Sn2PbBaO6 (space group Imm2, #44)
functional: r²SCAN
energy of formation: -2.01 eV/atom